La2CeYTi2O10 (Pmn21); DFT (r2SCAN); ρ: 5.33 g/cm^3; signed distance to the hull of all other phases (positive above): 8 meV/atom; cohesive energy: 7.04 eV/atom
cubic Pd<sub>8</sub>Zn<sub>3</sub>Al<sub>4</sub>Ge (No. 221); DFT (r2SCAN); ρ: 8.99 g/cm^3; signed distance to the hull of all other phases (positive above): 53 meV/atom; cohesive energy: 4.15 eV/atom; density of states at the Fermi level: 0.31 per eV per atom